First-principles data

Formula, Case, Method, Remark, net Rh gain per ALD cycle at a substrate temperature of 400 °C [atoms/nm²]
"two-step thermal ALD of Rh on Rh(111), with a [RhCl(CO)₂]2 dose followed by an O₃ dose", "doses: 10 Pa for 2 s then 100 Pa for 10 s, with 5 s purges", a mean-field microkinetic model on optB88-vdW//rev-vdW-DF2 (worse than guessing on published processes), "this model missed its lab check; the model has no sink for the precursor's carbon, so any that stays limits growth; unlimited, CVD-like growth from an endless supply of gas", 200